Computed values

Formula & Symmetry & Case & Method & Remark & Result \\
\hline
the 180° domain wall on (10-10) in R3c LiTaO3 & - & the X wall, at +1% biaxial strain across the polar axis & r2SCAN & not checked against measurements & domain wall formation energy (DWE) 85.7 mJ/m²; Peierls energy barrier for one-step translation of the whole domain wall 10.5 mJ/m²; polarization change across the domain wall 117.7 μC cm⁻² \\
InP & - & tin-for-indium substitution, charge state +1, free-carrier scattering neglected & PBEsol (partly with r2SCAN force constants) + T-matrix and Boltzmann transport & the same calculation in r2SCAN missed its lab check on dopants that give free carriers; the defect's scattering is probably a little low & critical defect concentration for a 10% drop in κ$_{L}$ at 300 K 4.8e+19 cm^-3; critical defect concentration for a 50% drop in κ$_{L}$ at 300 K 8.7e+20 cm^-3 \\
gaseous pyrazine & - & - & binary-encounter-Bethe (BEB) theory on Hartree-Fock orbitals with an ωB97M-V threshold & not checked against measurements & energy of the electron-impact ionisation cross-section maximum 81 eV \\
hydroxylated m-HfO$_{2}$($\bar{1}$11) (2.3 terminal OH and 2.3 μ-OH per nm²) & - & band of the skeletal bend at C bonded to Mo and O (mixed with the skeletal bend at Mo bonded to five C and O; skeletal bend at O bonded to C and Hf; the 3rd highest in wavenumber of 3 such; 4 modes per cell) at the reacting site after the step Mo(CO)6 → Mo(CO)5* + CO, 1.3 nm² surface cell & PBEsol & such values missed their lab check in r2SCAN+rVV10; the product may have lower forms & intensity-weighted mean harmonic frequency 383 cm⁻¹ \\
single gas-phase pair of neutral P and Cs atoms & - & b = 0 trajectory on the lowest electronic state found, as a function of relative translational energy & scalar-relativistic Hartree-Fock & not checked against measurements & r$_{min}$ at 1000 eV 0.579 Å; r$_{min}$ at 3000 eV 0.3871 Å \\
hydroxylated α-cristobalite SiO$_{2}$(101) with 4.9 single silanols per nm² & - & etch step (*O)3SiF + HCl(g) → (*O)2SiClF + *OH (HCl breaking the Si-O back bond), 1.63 nm² supercell & ωB97M-V//r2SCAN+rVV10 with a CCSD(T) cluster correction & not checked against measurements & E$_{ads}$ of the reactant prior to reaction (more negative = stronger binding) -0.43 eV; reaction energy ΔE$_{r}$ from the isolated reactants to the product 0.90 eV \\
single gas-phase pair of neutral N and As atoms & - & lowest-lying state found, classical elastic scattering, repulsive part of the interaction, vs. relative kinetic energy & scalar-relativistic PBE0 & not checked against measurements & transport cross-section σ$_{tr}$ at E = 100 eV 2.39 Å²; transport cross-section σ$_{tr}$ at E = 300 eV 1.36 Å²; transport cross-section σ$_{tr}$ at E = 1000 eV 0.628 Å²; transport cross-section σ$_{tr}$ at E = 3000 eV 0.275 Å² \\
bare W(110) & - & C atom (in C8H23HfN4; bonded to 3 H and N; one of 7 alike) of reacted Hf(NMe2)4 (split into C8H23HfN4 (on W) and H (on W)), coverage 0.88 per nm² & RPBE ΔSCF on r2SCAN+rVV10 geometries & its lab check passed, but had no case like this; other products may be lower & C 1s binding energy (referenced to the Fermi level, calibrated to one measured line) 285.53 eV \\
the gas-phase dissociative electron attachment e⁻ + GeH2Me → GeHMe⁻ + H & - & - & r2SCAN-D4//ωB97X-D3(BJ) & not checked against measurements & thermodynamic threshold energy at 0 K 1.57 eV \\
Hf3Ir5B2 & P4/mbm & r2SCAN structure & PBEsol & - & specific Sharvin conductance, (001) plane 0.943 ×10¹⁵ S/m²; specific Sharvin conductance, (100) plane 0.0943 ×10¹⁵ S/m²; specific Sharvin conductance, (110) plane 0.0934 ×10¹⁵ S/m²; specific Sharvin conductance, (101) plane 0.887 ×10¹⁵ S/m²; specific Sharvin conductance, (111) plane 0.839 ×10¹⁵ S/m² \\
AlN$_{2}$Ti & I4$_{1}$/amd & V_Al–F complex, F next to 1 Al and 2 Ti and 4 N, one Ti atom moved from its own site to a site of Al & r2SCAN & - & shortest F-Al interatomic distance 2.01 Å; shortest F-Ti interatomic distance 2.06 Å; shortest F-N interatomic distance 2.09 Å; F offset from the closest perfect-lattice Ti position (a vacancy) 0.94 Å \\
amorphous-phase InGaZnO$_{4}$ & - & reaction Ga-O + H2 → Ga-H + H-O of one molecule with one Ga-O bond, at one 2.11 Å bond picked as typical, with the attacked Ga bonded to 5 O, and the leaving O to 1 Zn, 2 In and 1 Ga at angles of 98°, 110° and 139° to the bond & r2SCAN+rVV10 & this method missed its lab check on reaction energies; a learned potential made the glass; other bonds change too; the search is unsure in glasses with a metal; reducing the cations instead may be far more favourable & free energy change of the reaction at 25 °C with every gaseous species at 1 bar 1.56 eV; free energy change of the reaction at 400 °C with every gaseous species at 1 bar 2.08 eV; free energy change of the reaction at 900 °C with every gaseous species at 1 bar 2.79 eV \\
Mn replacing Si at the Σ11 (113)[1$\bar{1}$0] STGB in fluorite-structure CoSi$_{2}$ & - & one segregated atom for every 0.94 nm² of boundary & PBEsol & not checked against measurements & min E$_{seg}$ vs. substitutional solute in bulk CoSi$_{2}$ (E$_{seg}$ < 0: segregation favored) -0.22 eV \\
the aqueous equilibrium [Ru(H2O)6]³⁺ + NCS⁻ ⇌ [Ru(NCS)(H2O)5]²⁺ + H2O & - & ligand, in any protonation state: thiocyanate & PBE0-D3(BJ)/SMD//B3LYP-D4 with no outer waters & the same calculation in ωB97M-V/SMD missed its lab check; the method's mean absolute error on like measurements is 8.8 log units & log10 of the complex formation constant at 25 °C 16.6 \\
monoclinic (P21/c) ZrO$_{2}$ with Ga on 3.12% and Sc on 3.12% of cation sites and compensating vacancies on 1.56% of O sites & - & zero stress, one Zr$_{30}$GaScO$_{63}$ special quasirandom structure (SQS) & LDA & - & ⟨ε^S⟩, static relative permittivity 19.5; lowest principal static dielectric constant at constant strain 16.4; middle eigenvalue of the static dielectric tensor at fixed strain 20.4; largest eigenvalue of the static dielectric tensor at fixed strain 21.8 \\
La-doped zinc-blende Al$_{0.83}$Sc$_{0.17}$N (16.7% of cations replaced) & - & zero stress, one Al$_{32}$Sc$_{8}$La$_{8}$N$_{48}$ special quasirandom structure (SQS) & r2SCAN & not checked against measurements & energy difference from the wurtzite phase, E − E$_{wurtzite}$ 69.3 meV per formula unit \\